Simulation summary

We ran r2SCAN shifted to the HSE06 gap on K₂ZnPd₂O₆ [C2/m] and found that its index of refraction at 589 nm for light polarized perpendicular to the ab-plane is 2.14, its refractive index along the a axis at 589 nm is 2.56 and its refractive index along the b axis at 589 nm is 2.56.
When TlAgCoCl4 [I-4] is calculated with r2SCAN+U+rVV10, the conduction-band effective mass parallel to the ab plane is 18 m_0.
When CsBiZnTe₃ [Cmcm] is calculated with r2SCAN+rVV10, the me* (DOS) is 0.92 m_0, the effective DOS Nc (T = 300 K) is 2.2e+19 cm⁻³, the CB1–CB2 separation is 1.10 eV, the hole effective mass mp* is 0.52 m_0, the mdh* is 0.80 m_0 and the Nv at 300 K is 1.8e+19 cm⁻³.
We ran r²SCAN on RaCa₂MgSi₂O₈ [P3̄] and found that its Si–O nearest-neighbor distance is 1.61 Å, its Mg–O nearest-neighbor distance is 2.09 Å, its Ca–O nearest-neighbor distance is 2.31 Å and its Ra–O nearest-neighbor distance is 2.84 Å.
We ran r2SCAN+rVV10 on C20H14OS [P21/m] and found that its number of electrons in occupied 3p states per S atom is 3.8 and its DOS-weighted average of E − E_VBM over occupied S 3p states is -4.26 eV.
When V₂RuIr₅ [Amm2] is calculated with r²SCAN, the ε2^inter(0.5 eV) is 70, the ε2^inter(0.75 eV) is 48, the ε2^inter(1 eV) is 35, the ε2^inter(1.25 eV) is 45, the ε2^inter(1.5 eV) is 46 and the ε2^inter(2 eV) is 49.
We ran r²SCAN on BaCu₄Se₄ [I4/m] and found that its ⟨V_Bader⟩(Ba) is 27.1 Å3, its ⟨V_Bader⟩(Cu) is 13.1 Å3 and its ⟨V_Bader⟩(Se) is 28.9 Å3.
When La2FeAgN [P4/mmm] is calculated with r²SCAN, the ε2^inter(0.5 eV) is 43, the ε2^inter(0.75 eV) is 45, the ε2^inter(1 eV) is 24, the ε2^inter(1.25 eV) is 17, the ε2^inter(1.5 eV) is 14 and the ε2^inter(2 eV) is 15.
We ran r²SCAN on Pd2Zn13 [C2/m] and found that its average net Bader charge per Pd atom is -0.61 e and its average net Bader charge per Zn atom is 0.09 e.
When ZrCo₂Ni [Cmcm] is calculated with r²SCAN, the computed bandgap is 0.0 eV.
When Y₂InSn₃ [Cmmm] is calculated with r²SCAN, the unscreened intraband plasma energy is 5.20 eV, the minimum Drude plasma frequency over polarization directions is 4.88 eV, the lowest plasmon excitation energy is 13.54 eV, the negative of the ratio of the real to the imaginary part of the permittivity at 633 nm is 0.27, the fraction of incident sunlight absorbed by an opaque specimen is 35 % and the visible light transmittance of a 10 nm film is 23 %.
When ScAu2 [I4/mmm] is calculated with r²SCAN, the EFG Vzz (Sc) is -0.13 ×10²¹ V/m², the (Vxx − Vyy)/Vzz at the Sc site is 0.00, the unsigned quadrupole coupling constant (QCC) of Sc is 0.674 MHz and the highest nuclear quadrupole resonance frequency of scandium is 0.144 MHz.
We ran r²SCAN on ScNi₂In [Fm3̄m] and found that its G is 59.4 GPa, its E-modulus is 155 GPa, its Poisson's ratio ν is 0.31, its crystal density is 7.65 g/cm3, its bulk modulus is 133 GPa and its universal anisotropy is 0.73.
We ran r2SCAN+U on BaCo3V2O8(OH)2 [R-3m] and found that its B/G ratio is 2.57, its longitudinal speed of sound is 5.70 km s⁻¹, its transverse sound velocity is 2.89 km s⁻¹, its mean acoustic wave velocity is 3.24 km s⁻¹, its Debye temperature θD is 423 K and its minimum lattice thermal conductivity is 1.2 W/m-K.
When ScAgAl [P-62m] is calculated with r²SCAN, the reflectance at 450 nm is 49 %, the reflectance at 550 nm is 57 %, the reflectance at 633 nm is 57 % and the reflectance at 650 nm is 57 %.
When Nb₃AlN [Cmcm] is calculated with r²SCAN, the ε2^inter(3 eV) is 17 and the ε2^inter(5 eV) is 9.4.
We ran HSE06 on RuHBrCl₆ [C2] and found that its computed bandgap is 1.6 eV.
When Mg2In5 [I4/mmm] is calculated with r²SCAN, the ε2^inter(0.5 eV) is 62, the ε2^inter(0.75 eV) is 59, the ε2^inter(1 eV) is 60, the ε2^inter(1.25 eV) is 44, the ε2^inter(1.5 eV) is 61 and the ε2^inter(2 eV) is 40.
When BaMg9Ga2 [I41/amd] is calculated with r²SCAN, the number of electrons in occupied 5p states per Ba atom is 6.0, the barium 5p band centre (filled states only, Fermi level at zero) is -14.15 eV, the number of electrons in occupied 4s states per Ga atom is 1.7, the gallium 4s band centre (filled states only, Fermi level at zero) is -6.44 eV, the number of electrons in occupied 4p states per Ga atom is 3.8 and the gallium 4p band centre (filled states only, Fermi level at zero) is -2.53 eV.
We ran r2SCAN+U+rVV10 on Mn2VCl6 [C2/m] and found that its volume is 22 A^3/atom.
We ran r²SCAN on LaPdZn₃ [Cmcm] and found that its average net Bader charge per La atom is 1.53 e, its average net Bader charge per Pd atom is -1.03 e and its average net Bader charge per Zn atom is -0.17 e.
When Cu₂AuAl [I4̄m2] is calculated with r²SCAN, the C11 is 177 GPa, the C12 is 142 GPa, the C13 is 142 GPa, the C33 is 183 GPa, the C44 is 64.1 GPa and the C66 is 82.1 GPa.
When Au₂Zn₈Sn [C2/m] is calculated with r²SCAN, the bulk resistivity times mean free path along the axis where the product is largest is 12.4 ×10⁻¹⁶ Ω m².
We ran r²SCAN on ThCr₄Al₈ [I4/mmm] and found that its net magnetic moment μ is 0.0 μ_B/atom.